DFT results

We ran ωB97X-D3(BJ) on the product complex of the gas-phase protolysis SiH2I2 + CH3C(O)OH → SiH2IOC(CH3)(O) + HI (singlet) and found that its H-I bond distance (bond that forms during the reaction) is 1.61 angstrom and its Mayer bond order of the H–I bond formed in the reaction is 0.97.
When the band of the S-C stretch of CH2 bonded to C and S (one mode per cell) at the reacting site after the step OH* + EtSH → SEt* + H2O on hydroxylated m-HfO<sub>2</sub>(-111) with 2.3 terminal and 2.3 bridging OH groups per nm² (cell area 1.3 nm²) is calculated with DFT-PBEsol (remark: such values missed their lab check in r2SCAN+rVV10; the product may have lower forms), the ν̃_harm is 659 cm⁻¹.
When the reaction CH<sub>3</sub>OH* → CH<sub>3</sub>* + OH* on Ir(111) precovered with 1.9 (Cp) per nm² (surface cell area 1.61 nm²) is calculated with r²SCAN+rVV10//rev-vdW-DF2 (remark: the same calculation in rev-vdW-DF2 missed its lab check on clean surfaces' barriers; the layer has a lower arrangement that the search missed; it binds differently on the clean surface; the clean surface's cell may differ in width), the E<sub>TS</sub>(covered) − E<sub>TS</sub>(clean), both relative to the gas phase is -0.15 eV.
When a Ga atom (neighbours O at 1.80, 1.88 and 1.90 Å; H at 1.73 Å; nearest metal In at 3.21 Å; 1.73 Å from the defect) at an O vacancy holding one H (charge +1; as H on metal; the missing O was bonded to 2 In and 1 Ga; nearest metals Ga at 1.9 Å, In at 2.1 Å, In at 2.2 Å, In at 3.4 Å and In at 3.6 Å) in a-In-Ga-O (cation ratio In:Ga = 2:1) is calculated with LAK ΔSCF on r²SCAN geometries (remark: not checked against measurements; a learned potential made the glass; without the cell's charged background, about 0.2 eV higher per unit of positive charge), the XPS chemical shift ΔE<sub>b</sub> of the Ga 2p level relative to its mean in the defect-free film is 0.48 eV.
When the reaction O-Ni(C5H5)* + NH3 → O-Ni(NH2)* + CpH (co-reactant's ligand exchange; following O-H* + NiCp2 → O-Ni(C5H5)* + CpH; the grafted Ni is bonded to one O of the surface) on hydroxylated α-cristobalite SiO<sub>2</sub>(101) with 4.9 single silanols per nm² (1.63 nm² surface cell) is calculated with transition-state theory on HSE06-D3(BJ)//r²SCAN+rVV10 (remark: r2SCAN+rVV10 missed its lab check on barriers; the products lie above the transition state), the log10 k (s⁻¹) for barrier crossing from the adsorbed state, 400 °C is -2.1.
When the reaction O-H* + (O)2AlMe* → (O)3Al* + CH4 (later ligand exchange; following O-H* + AlMe3 → O-AlMe2* + CH4 and then O-H* + O-AlMe2* → (O)2AlMe* + CH4; the grafted Al is bonded to two O and one OH of the surface) on hydroxylated α-Al<sub>2</sub>O<sub>3</sub>(0001) with 15.3 bridging OH/nm² (1.37 nm² surface cell) is calculated with rev-vdW-DF2//r²SCAN+rVV10 (remark: not checked against measurements), the ΔE<sub>rxn</sub> (separated products) is 0.10 eV, the reaction energy to separated products at the most favorable site found is -0.04 eV, the reaction energy, final state = products on the surface before desorption is -0.07 eV and the desorption energy of the gas-phase product is 0.17 eV.
We ran HSE06 (partly with r²SCAN force constants) + T-matrix and Boltzmann transport on a substitutional S impurity at the N site in β-Si<sub>3</sub>N<sub>4</sub> (site: N 2c (3-fold axis), charge state: -1, 1E20 defects/cc, w/o free-carrier scattering) (remark: the same calculation in r2SCAN missed its lab check on dopants that give free carriers; the defect's scattering is probably a little low; this method makes the pure crystal's conductivity far too high) and found that its mean phonon-defect scattering rate at 2 THz (force-constant perturbation only) is 0.52 ns⁻¹, its mean phonon-defect scattering rate at 3 THz (force-constant perturbation only) is 7.5 ns⁻¹, its mean phonon-defect scattering rate at 4 THz (force-constant perturbation only) is 9.6 ns⁻¹, its mean phonon-defect scattering rate at 6 THz (force-constant perturbation only) is 140 ns⁻¹, its mean phonon-defect scattering rate at 8 THz (force-constant perturbation only) is 140 ns⁻¹ and its mean phonon-defect scattering rate at 12 THz (force-constant perturbation only) is 130 ns⁻¹.
When N on Si's site near the interface of pseudomorphic Si0.75Ge0.25 on Si(001) (z = 0.3 Å into Si<sub>0.75</sub>Ge<sub>0.25</sub>, with z = 0 at interface 1, site surrounded by 1 Ge and 3 Si nearest neighbours) is calculated with DFT-HSE06 (remark: one site in one model; this method missed its lab check), the effective correlation energy U for defect charge q = 0 is 0.54 eV.
When an O atom (bonded to 1 Ga and 3 Zn; 3.23 Å from the defect) at an O vacancy (charge +2; the missing O was bonded to 4 Zn; nearest metals Zn at 1.6 Å, Zn at 1.9 Å, Zn at 2.2 Å, Zn at 2.5 Å and Zn at 3.1 Å) in a-Ga-Zn-O (cation ratio Ga:Zn = 1:5) is calculated with DFT-r2SCAN (remark: such values missed their lab check; a learned potential made the glass; includes a lasting rearrangement of the glass), the C_Q (e²qQ/h) of ¹⁷O is -1.73 MHz and the asymmetry parameter η of the electric field gradient tensor is 0.66.
We ran RPBE//rev-vdW-DF2 on adsorbed Co(CH<sub>2</sub>CHCH<sub>2</sub>)(CO)<sub>3</sub> reacting with adsorbed H to give adsorbed Co(CO)<sub>3</sub> plus adsorbed CH<sub>3</sub>CHCH<sub>2</sub> on the Si-terminated (111) surface of CoSi<sub>2</sub> precovered with 8.1 H per nm² (surface cell area 1.49 nm²) (remark: the layer has a lower arrangement that the search missed; the barrier may be far too high, as the path may not begin at the reactant's lowest pose; only an estimate, as no saddle converged) and found that its transition-state energy relative to the separately adsorbed reactants is 1.86 eV.
When the Zn-Li pair (Zn<sub>Ga</sub>–Li<sub>i</sub>) in β-Ga<sub>2</sub>O<sub>3</sub> in C2/m, No. 12 (charge +2, spin 1, on the Ga site with 4 O at a mean 1.84 Å, about Cs symmetry, nucleus: Zn with 4 O at 1.80 to 2.08 Å, 1 Ga at 2.50 Å and 1 Li at 2.50 Å, part of the defect, 2.99 Å from the atom with the most spin) is calculated with DD-PBE0 on HSE06 geometries, the quadrupole coupling constant of ⁶⁷Zn is -49.5 MHz and the spin density integrated over the atom's Voronoi cell is -0.002 electrons.
We ran HSE06 on r²SCAN geometries on an O atom (bonded to 1 In and 2 Ga; 2.91 Å from the defect) at an O vacancy (charge 0; the missing O was bonded to 1 In and 3 Ga; nearest metals Ga at 1.6 Å, Ga at 1.7 Å, Ga at 2.3 Å, In at 2.7 Å and Ga at 3.2 Å) in a-In-Ga-O (cation ratio In:Ga = 1:2) (remark: such values missed their lab check; a learned potential made the glass) and found that its C_Q (e²qQ/h) of ¹⁷O is 5.98 MHz.